Computed values

Calculations on Ba₂(SO₄)₂·H₂O [P3₁] (carriers: electrons) with HSE06 with spin-orbit coupling where it matters, over all directions yield an electron effective mass of 0.59 m_0.
Calculations on Tl₄Sr₈AlNb₁₀ReO₄₀ [P4/m] with r²SCAN, over all directions yield an electron effective mass of 1.40 m_0.
Calculations on Mg₂ZnO₃ [Cmcm] with r²SCAN, without spin-orbit coupling, over all directions yield an electron effective mass of 0.33 m_0.
With HSE06 with spin-orbit coupling where it matters, over all directions, we obtain for ordered Mg₀.₇₅Zn₀.₂₅O [Pm3̄m] an electron effective mass of 0.31 m_0.
With r²SCAN, without spin-orbit coupling, over all directions, we obtain for CuMgBeAlS₄ [Pc] an electron effective mass of 0.36 m_0.
Calculations on α-Ge₃N₄ with r2SCAN yield an electron effective mass of 0.27 m_0.
Calculations on BeGaSiN₃ [P2₁] with r2SCAN yield an electron effective mass of 0.39 m_0.
Calculations on SbO(AsO₄) [P2₁2₁2₁] with r²SCAN+rVV10 yield an electron effective mass of 0.44 m_0.
With r²SCAN+rVV10, we obtain for Cs₂Rb₃Na₂Ag₈V₅O₂₀ [I4̄2m] an electron effective mass of 1.54 m_0.
Calculations on thortveitite-type In2Ge2O7 [C2/m] with r²SCAN+rVV10 yield an electron effective mass of 0.27 m_0.
Calculations on CdBeTe₂ [Pna2₁] with r²SCAN+rVV10, without spin-orbit coupling, over all directions yield an electron effective mass of 0.41 m_0.
With r²SCAN+rVV10, we obtain for Ca4Al6O13 [I-43m] an electron effective mass of 0.48 m_0.
Calculations on SrCa₂O₃ [C2/m] with r²SCAN, without spin-orbit coupling, over all directions yield an electron effective mass of 0.56 m_0.
With r²SCAN+rVV10, without spin-orbit coupling, over all directions, we obtain for As₂S₃ [I2₁3] an electron effective mass of 1.40 m_0.
Calculations on wurtzite MgTe [P6₃mc] with r²SCAN+rVV10 yield an electron effective mass of 0.20 m_0.
Calculations on HoAsO₄ [I4₁/amd] with r²SCAN+rVV10 yield an electron effective mass of 0.46 m_0.